Computed values

* orthorhombic LaAuIn2Si in Imm2, No. 44: DFT (PBEsol) computed band-gap energy 0.0 eV
* monoclinic Ba3In2As3P in C2, No. 5: PBEsol+D3(BJ) computed band-gap energy 0.7 eV
* cubic TaMnFeSn in F-43m, No. 216: HISS computed band-gap energy 1.7 eV
* tetragonal Ba3Hf2O7 in I4/mmm, No. 139, -0.75% biaxial strain parallel to (100): B3PW91 computed band-gap energy 5.4 eV
* Zn2SnTe2Se2 in P2, at 4 GPa: HISS (remark: doubtful: the k-points may have missed a band edge, or a crossing of bands) computed band-gap energy 0.9 eV
* monoclinic InGa2Te2Se in Cm, No. 8, +1.5% biaxial strain parallel to (001): TASK computed band-gap energy 1.8 eV
* FeIrCu2 in P4mm: hybrid DFT (HSE06) (remark: not the ground state) computed band-gap energy 0.0 eV
* monoclinic Cu2MgSiSe2Te2 in C2, No. 5: GW (G0W0@r2SCAN) computed band-gap energy 1.5 eV
* Cd2Mg2S3Te in R3m: B3PW91 computed band-gap energy 1.5 eV
* Ca3Al2Te6 in R3, -3% biaxial strain in the (0001) plane: hybrid DFT (HSE06) computed band-gap energy 1.9 eV
* trigonal InAl2N3 in P3m1, No. 156, -1% [0001] uniaxial strain: DFT (r2SCAN) computed band-gap energy 1.7 eV
* monoclinic AsTe2 in C2/m, No. 12: rVV10 computed band-gap energy 0.0 eV
* tetragonal W5GeSi4 in P4/mmm, No. 123: r2SCAN+rVV10+SOC computed band-gap energy 0.0 eV
* CaMgSF2 in P4mm: hybrid DFT (HSE06) computed band-gap energy 4.8 eV
* RbAgO2 in Cmcm: DFT (PBEsol) computed band-gap energy 1.2 eV
* MgSnP2 in I-42d: r2SCANh computed band-gap energy 2.2 eV